Calculated properties

With r²SCAN, we obtain for the C_Zn defect in zinc oxide (ZnO) (q = +2, C displaced from the lattice site after relaxation) a distance of the carbon atom from its nominal lattice position of 0.64 Å.
Calculations on the C_O defect in β-Ga₂O₃ (space group C2/m) (O site with CN = 3 (two neighbors are tetrahedral Ga), charge 0, C off-center after relaxation) with r²SCAN yield a distance of the carbon atom from its nominal lattice position of 0.58 Å.
With r²SCAN, we obtain for the C_In defect in cubic In₂O₃ (C2-symmetry indium site, net defect charge +1, carbon relaxes away from the substitutional position, effectively an interstitial adjacent to a vacancy) a distance of the carbon atom from its nominal lattice position of 1.12 Å.
With r²SCAN, we obtain for C on Si's site in beta-Si3N4 (space group P63/m) (neutral) a distance of the carbon atom from its nominal lattice position of 0.03 Å.